Simulation summary

With r2SCAN+rVV10 with HSE06 band edges, we obtain for Pdᵢ in monoclinic As₂Te₃ (with the pure elements as reservoirs) (remark: a lower state may be missing; not checked against measurements) a ΔHf (EF = E_VBM + Eg/2) of 0.09 eV and an equilibrium charge state for a mid-gap Fermi level of 0.00 e.
Calculations on Nb on Al's site in Al4Sb3As (P-43m) (an ordered alloy, with the pure elements as reservoirs) with r2SCAN+rVV10 with HSE06 band edges (remark: not checked against measurements) yield a ΔHf (EF = E_VBM + Eg/2) of 2.10 eV and an equilibrium charge state for a mid-gap Fermi level of 0.00 e.
Calculations on W(In) in cubic ordered In₀.₂₅Al₀.₇₅As (No. 215) (an ordered alloy, with the pure elements as reservoirs) with rev-vdW-DF2 with HSE06 band edges (remark: not checked against measurements) yield a ΔHf (EF = E_VBM + Eg/2) of 3.47 eV and an equilibrium charge state for a mid-gap Fermi level of 1 e.
With DFT-HSE06, we obtain for Cd(Bi) in monoclinic BiSbTe₃ (No. 10) (an ordered alloy, with the pure elements as reservoirs) (remark: an unsure finite-size correction; not checked against measurements) a ΔHf (EF = E_VBM + Eg/2) of -0.36 eV, an equilibrium charge state for a mid-gap Fermi level of -1 e and a charge-state -1 formation energy (EF at the VB maximum) of -0.05 eV.